Computed values

[OFR2] A15 IrV3 (Pm-3n, no. 223): density of states within about 0.4 eV of the Fermi level = 0.760 states/eV per atom
[r²SCAN] tetragonal Al4CoFe (P4/mmm, no. 123): density of states within about 0.4 eV of the Fermi level = 0.191 states/eV per atom, spin polarisation near the Fermi level = 70.85 %, largest spin moment on one atom = 0.921 μB
[r2SCAN-L] tetragonal Ni2Si2Zr (I4/mmm, no. 139): density of states within about 0.4 eV of the Fermi level = 0.599 states/eV per atom
[LAK] Ti2Pb (Cmcm): density of states within about 0.4 eV of the Fermi level = 1.044 states/eV per atom
[MS1] orthorhombic CoNiSi (Pnma, no. 62): density of states within about 0.4 eV of the Fermi level = 0.768 states/eV per atom
[PBEsol] tetragonal Co8Fe2NbW (P-4m2, no. 115), 2/2 superlattice: density of states within about 0.4 eV of the Fermi level = 1.297 states/eV per atom, spin polarisation near the Fermi level = -50.22 %, largest spin moment on one atom = 2.619 μB
[TPSS] hexagonal InSb4Tl (P6/mmm, no. 191), 2/2 superlattice: density of states within about 0.4 eV of the Fermi level = 0.517 states/eV per atom
[r²SCAN] hexagonal CoFe4MnPt2 (P-6m2, no. 187), 1/1 superlattice: density of states within about 0.4 eV of the Fermi level = 0.758 states/eV per atom, spin polarisation near the Fermi level = -58.43 %, largest spin moment on one atom = 3.635 μB
[LDA] tetragonal C2GeSi2Sn (I-4m2, no. 119), 1/1 superlattice: density of states within about 0.4 eV of the Fermi level = 0.292 states/eV per atom
[LDA] Ti2TaMoGeSi (Pm), 2 + 2 superlattice: density of states within about 0.4 eV of the Fermi level = 0.709 states/eV per atom
[GAM] trigonal Bi2GeHf3Zr3 (P3, no. 143), 2/2 superlattice (remark: doubtful: it relaxed to a cell whose proportions differ from the given one's by over 8%): density of states within about 0.4 eV of the Fermi level = 0.745 states/eV per atom
[PBEsol] rhombohedral ordered Mo1.5W1.5Si (R32, no. 155), 1/1 superlattice: density of states within about 0.4 eV of the Fermi level = 0.454 states/eV per atom, shear modulus (Hill average) = 144.2 GPa, Young's modulus (Hill average) = 369.6 GPa, highest zone-centre vibration of the computed cell = 334.3 cm⁻¹, Poisson's ratio (Hill average) = 0.282, longitudinal speed of sound in a polycrystal = 6.088 km/s
[LDA] tetragonal CoIn2 (I4/mcm, no. 140): density of states within about 0.4 eV of the Fermi level = 0.733 states/eV per atom
[LDA] XA-type AlFe2Ni: density of states within about 0.4 eV of the Fermi level = 0.774 states/eV per atom, spin polarisation near the Fermi level = -31.23 %, largest spin moment on one atom = 2.521 μB
[r²SCAN] orthorhombic CoIr7Ni4 (Cmmm, no. 65): density of states within about 0.4 eV of the Fermi level = 1.301 states/eV per atom
[PBEsol] cubic Co2Nb (Fd-3m, no. 227): density of states within about 0.4 eV of the Fermi level = 1.510 states/eV per atom